Calculated properties

Crystal  Symmetry  System  lab value  Theory  Remark  Result
rock-salt GaP  -  -  -  revPBE  doubtful: it includes the strain energy of another functional's geometry  energy relative to the zinc blende structure 433.2 meV/atom
monoclinic Re$_{3}$Mn$_{3}$Sn$_{2}$  #6  -  -  PBE  -  density of states within about 0.2 eV of the Fermi level 0.680 states/eV per atom; spin polarisation near the Fermi level -6.21 %; largest spin moment on one atom 3.072 μB
orthorhombic TaWGe$_{2}$Si$_{2}$  #38  -  -  PET-OMat-S (machine-learned potential)  -  shear modulus (Hill average) 130.6 GPa; Young's modulus (Hill average) 311.9 GPa; Poisson's ratio (Hill average) 0.194; longitudinal speed of sound in a polycrystal 5.749 km/s; transverse speed of sound in a polycrystal 3.542 km/s; elastic Debye temperature 471.2 K
tetragonal Mg$_{2}$PdAg  #123  +1.2% biaxial strain in the (110) plane  -  PBE  -  strain normal to the (110) plane -0.984 %
monoclinic SnCdO$_{2}$  #6  at 16 GPa  -  PBE+D3(BJ)  -  volume 13.1 Å³/atom
orthorhombic ordered GaP$_{0.375}$As$_{0.625}$  #38  -  -  GFN1-xTB (tight binding)  -  volume 23.4 Å³/atom
HfSnSeS$_{3}$  -  freestanding sheet, -2% uniaxial strain along a shortest lattice vector  -  PBEsol  -  lattice constant a 7.108 Å; lattice constant b 12.86 Å; mean distance to the nearest neighbour 2.551 Å; height between the outermost atoms 3.319 Å; shortest distance from Se to its first shell of neighbours 2.646 Å; longest distance from Se to its first shell of neighbours 2.732 Å
CaF2  Fm-3m  -0.5% biaxial strain in the (001) plane  unstrained CaF2 (Fm-3m): band gap = 12.0 eV (approximate value)  HSE06@PBE  -  calculated band gap 9.23 eV
Ti2MoPtSi4  Pm  +3% biaxial strain in the (001) plane  -  r2SCAN  -  lattice constant a 4.967 Å; lattice constant b 3.851 Å; lattice constant c 6.236 Å; density 7.005 g/cm³; mean distance to the nearest neighbour 2.447 Å; shortest distance from Mo to its first shell of neighbours 2.537 Å
cubic ordered KTa$_{0.5}$Nb$_{0.5}$O$_{3}$  #225  -  KTa0.5Nb0.5O3 (alloy): band gap = 3.6 eV  PBE0@PBE  -  calculated band gap 4.34 eV
rhombohedral ordered Cs$_{0.5}$K$_{0.5}$Cl$_{0.5}$I$_{0.5}$  #160  -  -  PBE  doubtful  hole mass (harmonic mean over directions) 1.692 m_e
rhombohedral Li$_{4}$Fe$_{3}$CoO$_{8}$  #166  -1% uniaxial strain along [0001]  -  PBEsol  -  volume 8.6 Å³/atom